Calculations on P-421m BaSe3 (001) covered by P4/mmm CoPt (001) with r2SCAN+rVV10 (remark: this method failed a lab check: work of separation) yield a work of separation of 2.34 J m⁻².